{"formula": "W2GeSi3", "sg": "P21/m", "case": "(010) surface, 9.1 Å film", "xc": "v2-sregTM", "remark": "doubtful", "average DOS within approximately ±0.2 eV of the Fermi level [states/eV per atom]": 0.535}
{"formula": "Hf₂TiTaS₂Te₅Se", "sg": "Pm", "xc": "r²SCAN+D3(BJ)", "D_calc [g/cc]": 7.108, "average nearest-neighbor distance [angstrom]": 2.637, "length of lattice vector a [angstrom]": 9.086, "cell length b [angstrom]": 3.698, "c-axis lattice parameter [angstrom]": 9.507, "lattice parameter β (conventional cell) [deg]": 91.64}
{"formula": "VNbO₄", "sg": "C2/c", "case": "(010) surface, 10.0 Å thick film", "xc": "r²SCAN+D3(BJ)-ATM", "specific surface energy [J m-2]": 0.4}
{"formula": "LaRh₂B₂N", "sg": "I4/mmm", "case": "neutral B_{Rh} defect, supercell size: 30 atoms, reference: pure elements", "xc": "SG4", "remark": "doubtful: it includes the strain energy of another functional's geometry", "energy of formation [eV]": 3.5}
{"formula": "CsCl-type RhIn", "sg": "Pm-3m", "case": "Pb substituting for In, 1 in 16", "xc": "HSE06", "average DOS within approximately ±0.4 eV of the Fermi level [states/eV per atom]": 0.453}
{"formula": "La₂Sb", "sg": "Pnma", "case": "(001) surface, 5.2 Å thick film", "xc": "HSE06", "vacuum work function [eV]": 2.8}
{"formula": "Hf₂Zr₂FeNiAs₂", "sg": "Pm", "xc": "PET-OMat-S (machine-learned potential)", "atomic volume [Å^3/atom]": 18}
{"formula": "Rb₄KH₅", "sg": "R3̄m", "case": "neutral V_{Rb} defect (site 2 of 2), 40-site supercell", "xc": "mBEEF", "calculated largest eigenvalue gap in the neighborhood of the Fermi level [eV]": 3.771, "calculated E_LUMO − E_HOMO [eV]": 0.000}
{"formula": "Pd13Sn2", "sg": "P-1", "case": "neutral Sn vacancy, 30-atom cell, Pd-rich", "xc": "MACE-MPA-0 (machine-learned potential)", "energy of formation [eV]": 1.3}
{"formula": "Hf₂Ti₃VN₆", "sg": "Pm", "xc": "r²SCAN", "length of lattice vector a [angstrom]": 4.359, "cell length b [angstrom]": 4.355, "c-axis lattice parameter [angstrom]": 6.865}
{"formula": "Mo₂SSe₃", "sg": "Pmm2", "case": "Cr_{Mo} defect (site 3 of 4), 1 of 8 replaced", "xc": "evGW0@r²SCAN", "calculated largest eigenvalue gap in the neighborhood of the Fermi level [eV]": 1.051, "calculated E_LUMO − E_HOMO [eV]": 1.051}
{"formula": "RbEuS2", "sg": "R-3m", "case": "Cl substituting for S, 1 in 14", "xc": "HSE06", "average DOS within approximately ±0.4 eV of the Fermi level [states/eV per atom]": 0.263, "spin polarization P close to the Fermi level [%]": 100, "total magnetization of the cell [μB]": 43, "maximum site-projected spin moment [μB]": 6.329}